First-principles data

Q: What does r2SCAN meta-GGA give for AlSrSi [I4<sub>1</sub>md]?
A: The quadrupole coupling size (Al) is 2.49 MHz, the highest NQR line (Al) is 0.667 MHz, the field gradient Vzz (Si) is -1.99 ×10²¹ V/m² and the field gradient's asymmetry (Si) is 0.84.

Task: estimate the r2SCAN+rVV10 result for TiRb<sub>2</sub>TeSe<sub>2</sub> [Cmcm].
Answer: quadrupole coupling size (Ti) 14.7 MHz, highest NQR line (Ti) 3.00 MHz, field gradient Vzz (Te) 3.18 ×10²¹ V/m², field gradient's asymmetry (Te) 0.16, field gradient Vzz (Se) 4.40 ×10²¹ V/m² and field gradient's asymmetry (Se) 0.98

Q: What does r2SCAN+U give for MnCuF<sub>6</sub> [P-1]?
A: The quadrupole coupling size (Mn) is 30.2 MHz and the highest NQR line (Mn) is 9.06 MHz.

Task: estimate the r2SCAN meta-GGA result for CuPd<sub>6</sub>Ta [P4/mmm].
Answer: quadrupole coupling size (Cu) 2.56 MHz and highest NQR line (Cu) 1.28 MHz

Task: estimate the r2SCAN meta-GGA result for Zr<sub>2</sub>Mg<sub>4</sub>Sc [I4/mmm].
Answer: quadrupole coupling size (Zr) 3.29 MHz and highest NQR line (Zr) 0.986 MHz

Task: estimate the r2SCAN+rVV10 result for SrLuCuTe3 [Cmcm].
Answer: quadrupole coupling size (Lu) 202 MHz, highest NQR line (Lu) 40.1 MHz, field gradient Vzz (Cu) 0.79 ×10²¹ V/m², field gradient's asymmetry (Cu) 0.42, quadrupole coupling size (Cu) 4.18 MHz and highest NQR line (Cu) 2.15 MHz

Task: estimate the r2SCAN meta-GGA result for ZrNiRhIr [Pmmm].
Answer: quadrupole coupling size (Ni) 3.13 MHz, highest NQR line (Ni) 1.56 MHz, field gradient Vzz (Rh) -5.80 ×10²¹ V/m² and field gradient's asymmetry (Rh) 0.68

Task: estimate the r2SCAN meta-GGA result for ScCm<sub>2</sub>NbO<sub>7</sub> [Imma].
Answer: quadrupole coupling size (Nb) 92.9 MHz and highest NQR line (Nb) 15.4 MHz

Task: estimate the r2SCAN meta-GGA result for AlInHf<sub>4</sub>N<sub>2</sub> [P-6m2].
Answer: quadrupole coupling size (Al) 16.1 MHz, highest NQR line (Al) 4.83 MHz, field gradient Vzz (N) -0.20 ×10²¹ V/m², field gradient's asymmetry (N) 0.00, quadrupole coupling size (N) 0.097 MHz and highest NQR line (N) 0.073 MHz

Task: estimate the r2SCAN meta-GGA result for RuCoAs<sub>6</sub> [C2/m].
Answer: quadrupole coupling size (Ru) 79.3 MHz and highest NQR line (Ru) 23.5 MHz

Q: What does r2SCAN meta-GGA give for TiNbGa [P63/mmc]?
A: The quadrupole coupling size (Nb) is 24.9 MHz, the highest NQR line (Nb) is 4.14 MHz, the field gradient Vzz (Ga) is 2.34 ×10²¹ V/m², the field gradient's asymmetry (Ga) is 0.00, the quadrupole coupling size (Ga) is 9.68 MHz and the highest NQR line (Ga) is 4.84 MHz.

Task: estimate the r2SCAN meta-GGA result for Na<sub>2</sub>SrC<sub>2</sub>O<sub>6</sub> [R-3].
Answer: quadrupole coupling size (O) 7.63 MHz and highest NQR line (O) 2.02 MHz

Q: What does r2SCAN meta-GGA give for PrO<sub>3</sub>H<sub>3</sub> [P6<sub>3</sub>/m]?
A: The quadrupole coupling size (H) is 0.316 MHz and the highest NQR line (H) is 0.238 MHz.

Q: What does r2SCAN meta-GGA give for LaAu3Zn2 [Cmcm]?
A: The quadrupole coupling size (Zn) is 7.42 MHz and the highest NQR line (Zn) is 2.06 MHz.

Task: estimate the r2SCAN+rVV10 result for Pb<sub>2</sub>AgIBr<sub>4</sub> [C2/m].
Answer: quadrupole coupling size (I) 526 MHz and highest NQR line (I) 155 MHz

Q: What does r2SCAN meta-GGA give for GaPt<sub>6</sub>Ba<sub>2</sub>Sb [C2/m]?
A: The quadrupole coupling size (Ga) is 44.1 MHz, the highest NQR line (Ga) is 22.1 MHz, the field gradient Vzz (Sb) is -5.53 ×10²¹ V/m², the field gradient's asymmetry (Sb) is 0.48, the quadrupole coupling size (Sb) is 72.7 MHz and the highest NQR line (Sb) is 20.9 MHz.

Q: What does r2SCAN meta-GGA give for CuCoTe4 [C2/m]?
A: The quadrupole coupling size (Co) is 9.73 MHz and the highest NQR line (Co) is 2.07 MHz.

Q: What does r2SCAN meta-GGA give for SrCa2Al9 [R-3m]?
A: The quadrupole coupling size (Ca) is 0.280 MHz and the highest NQR line (Ca) is 0.060 MHz.

Q: What does r2SCAN+U give for V<sub>2</sub>MnCs<sub>2</sub>O<sub>6</sub>Br<sub>2</sub> [Cmm2]?
A: The quadrupole coupling size (Mn) is 70.6 MHz, the highest NQR line (Mn) is 20.9 MHz, the field gradient Vzz (V) is 3.80 ×10²¹ V/m², the field gradient's asymmetry (V) is 0.92, the quadrupole coupling size (V) is 4.78 MHz and the highest NQR line (V) is 0.930 MHz.

Task: estimate the r2SCAN+rVV10 result for CuK<sub>5</sub>O<sub>2</sub>Se [P4/mmm].
Answer: quadrupole coupling size (O) 3.48 MHz, highest NQR line (O) 1.05 MHz, field gradient Vzz (Se) -0.015 ×10²¹ V/m² and field gradient's asymmetry (Se) 0.00

Q: What does r2SCAN meta-GGA give for NbTi<sub>2</sub>Sc [P4/mmm]?
A: The quadrupole coupling size (Ti) is 8.07 MHz, the highest NQR line (Ti) is 1.73 MHz, the field gradient Vzz (Nb) is 5.08 ×10²¹ V/m², the field gradient's asymmetry (Nb) is 0.00, the quadrupole coupling size (Nb) is 39.3 MHz and the highest NQR line (Nb) is 6.55 MHz.

Task: estimate the r2SCAN meta-GGA result for MnZn<sub>3</sub>Se<sub>4</sub> [P-43m].
Answer: quadrupole coupling size (Mn) 0.132 MHz, highest NQR line (Mn) 0.040 MHz, field gradient Vzz (Se) -6.45 ×10²¹ V/m² and field gradient's asymmetry (Se) 0.01

Q: What does r2SCAN meta-GGA give for SnCrCuS<sub>4</sub> [Imma]?
A: The quadrupole coupling size (Cr) is 1.38 MHz, the highest NQR line (Cr) is 0.790 MHz, the field gradient Vzz (Sn) is -2.33 ×10²¹ V/m² and the field gradient's asymmetry (Sn) is 0.20.

Q: What does r2SCAN meta-GGA give for NiAsF [P21]?
A: The quadrupole coupling size (As) is 137 MHz, the highest NQR line (As) is 78.1 MHz, the field gradient Vzz (F) is -9.52 ×10²¹ V/m² and the field gradient's asymmetry (F) is 0.27.